PBE0-D3(BJ) on r2SCAN+rVV10 geometries predicts that the reaction Sn-O + HBr → Sn-Br + H-O of one molecule with one Sn-O bond in SnO2 glass (attack at the Sn of one SnO6 unit, 2.05 Å bond taken as typical, leaving O shared by 3 Sn at 102° and 130° to this bond) (remark: the same calculation in r2SCAN+rVV10 missed its lab check on reaction energies; a learned potential made the glass; other bonds change too; the search is unsure in glasses with a metal; includes a lasting rearrangement of the glass) has an energy of reaction from the separated gas molecule and glass, negative when energetically favored of 2.10 eV.